c-Si, (N_Si + Au_Si) complex, charge +1, spin 1/2, about C1 symmetry, nucleus: Au with 3 Si at 2.42 to 2.44 Å, part of the defect, 2.42 Å from the atom with the most spin by DD-PBE0 on HSE06 geometries (remark: transition-metal guests' couplings missed their lab check; the orbital term is left out, and may be large) -> A_iso(¹⁹⁷Au) -36.6 MHz, ¹⁹⁷Au anisotropic hyperfine coupling b (A_∥ = a + 2b) 17.5 MHz